Compound	Symmetry	System	Theory	Remark	Result
V2SiO5	Fddd	(001) surface, ending in half a plane of V over 2 O	r²SCAN+U	-	filled surface states above valence top 0.48 eV; tensile surface stress averaged over directions -0.4 N/m
palladium(II) oxide chloride	I4₁/amd	(1 0 1) surface plane, outermost layer half a plane of Pd, subsurface Cl	DFT-r2SCAN	-	filled surface states above valence top 0.14 eV; empty surface states below conduction bottom 0.78 eV; tensile surface stress averaged over directions 0.2 N/m
ZrSi₂O₆	C2/c	(1 0 0) surface plane, outermost layer 2 O, subsurface Si and O	DFT-r2SCAN	-	filled surface states above valence top 0.35 eV; empty surface states below conduction bottom 0.41 eV; tensile surface stress averaged over directions -0.8 N/m
2H-BaMnO3	P63/mmc	(11-20) surface, ending in O over BaMnO	r²SCAN+U	-	filled surface states above valence top 0.67 eV; tensile surface stress averaged over directions -0.5 N/m
Cs₂MgCl₄	Pnma	(1 0 0) surface plane, outermost layer Cs, subsurface 2 Cl, Cl, Mg and Cs	r²SCAN+rVV10	-	filled surface states above valence top 0.72 eV; tensile surface stress averaged over directions 0.0 N/m
Tb3Cu3Sb4	I-43d	(110) surface, ending in half a plane of Sb over TbCu	DFT-r2SCAN	4f levels left out	filled surface states above valence top 0.17 eV; tensile surface stress averaged over directions 1.5 N/m
zinc tungsten oxide	P2/c	(1 1 0) surface plane, outermost layer O, subsurface O	DFT-r2SCAN	-	filled surface states above valence top 0.26 eV; tensile surface stress averaged over directions 2.0 N/m
Mg₃Nb₂O₈	Cmce	(1 1 0) surface plane, outermost layer O, subsurface half a plane of O and MgNbO	DFT-r2SCAN	-	filled surface states above valence top 0.89 eV; tensile surface stress averaged over directions 0.0 N/m
C₂H₇GdO₈S	P1̄	(0 1 0) surface plane, outermost layer H (out of HO), subsurface C (out of CH₂O), H₂O (out of CH₂O), H, C, O (out of HO) and H	r²SCAN+rVV10	-	filled surface states above valence top 0.19 eV; tensile surface stress averaged over directions 0.5 N/m
2H delafossite silver cobaltite	-	(101̄1) surface plane, outermost layer half a plane of Co, subsurface O	r²SCAN+U	-	filled surface states above valence top 0.39 eV; empty surface states below conduction bottom 0.33 eV; tensile surface stress averaged over directions 0.2 N/m
Ba₆Y₂W₃O₁₈	R3̄m	(101̄4) surface plane, outermost layer Ba, subsurface O	DFT-r2SCAN	-	filled surface states above valence top 0.57 eV; tensile surface stress averaged over directions 0.7 N/m
GdCuO₂	R3̄m	(112̄0) surface plane, outermost layer GdCuO₂, subsurface GdCuO₂	DFT-r2SCAN	-	filled surface states above valence top 0.42 eV; empty surface states below conduction bottom 0.21 eV; tensile surface stress averaged over directions -0.3 N/m
NaNdS₂	R3̄m	(101̄4) surface plane, outermost layer NaNdS₂, subsurface NaNdS₂	DFT-r2SCAN	4f levels left out	filled surface states above valence top 0.14 eV; tensile surface stress averaged over directions 0.6 N/m
Rb₆HgSe₄	P6₃mc	(101̄0) surface plane, outermost layer 2 Rb, subsurface Se	r²SCAN+rVV10	-	filled surface states above valence top 0.40 eV; tensile surface stress averaged over directions 0.0 N/m
Fe2(SO4)3	R-3	(0001) surface, ending in Fe over 3 O	r²SCAN+U	-	filled surface states above valence top 0.19 eV; empty surface states below conduction bottom 0.61 eV; tensile surface stress averaged over directions -0.6 N/m
Ca₄MgTe₅	R3̄m	(101̄4) surface plane, outermost layer Te (out of CaTe), subsurface Ca (out of CaTe), Te (out of CaTe), Ca (out of CaTe) and MgTe	r²SCAN+rVV10	-	filled surface states above valence top 1.00 eV; tensile surface stress averaged over directions 0.0 N/m
Bi₂OS₂	P4/nmm	(0 0 1) surface plane, outermost layer S, subsurface Bi	r²SCAN+rVV10	-	filled surface states above valence top 0.18 eV; tensile surface stress averaged over directions 0.3 N/m
C13H10CdFNO5	P-1	(-111) surface, ending in O (out of C2O2) over CHO (out of C2H5O2F), CH4OF (out of C2H5O2F), C2O (out of C2O2) and 2 C	r²SCAN+rVV10	-	filled surface states above valence top 0.81 eV; tensile surface stress averaged over directions 0.0 N/m
RbScCr₂O₈	P3̄m1	(101̄2) surface plane, outermost layer O, subsurface O and CrO₂	DFT-r2SCAN	-	filled surface states above valence top 0.43 eV; tensile surface stress averaged over directions 0.3 N/m
Sr₂MgBiSb	Cmc2₁	(1 0 0) surface plane, outermost layer Sr₂MgBiSb, subsurface Sr₂MgBiSb	r²SCAN+rVV10	-	filled surface states above valence top 0.13 eV; empty surface states below conduction bottom 0.14 eV; tensile surface stress averaged over directions 0.1 N/m
NaGaCr₂O₈	C2/m	(1 1 2̄) surface plane, outermost layer O, subsurface O	DFT-r2SCAN	-	filled surface states above valence top 0.27 eV; tensile surface stress averaged over directions 0.4 N/m
Al₂SeO₆	Pnnm	(0 0 1) surface plane, outermost layer half a plane of SeO₂, subsurface 2 O	DFT-r2SCAN	-	filled surface states above valence top 1.19 eV; empty surface states below conduction bottom 0.10 eV; tensile surface stress averaged over directions 0.9 N/m
K₃HoV₂O₈	P3̄m1	(011̄2) surface plane, outermost layer O, subsurface KO	DFT-r2SCAN	4f levels left out	filled surface states above valence top 0.47 eV; tensile surface stress averaged over directions 0.4 N/m
NaAl₅Ti₂O₁₂	Pbam	(1 0 0) surface plane, outermost layer O, subsurface Ti, Al and 2 O	DFT-r2SCAN	-	filled surface states above valence top 1.11 eV; empty surface states below conduction bottom 0.11 eV; tensile surface stress averaged over directions -2.1 N/m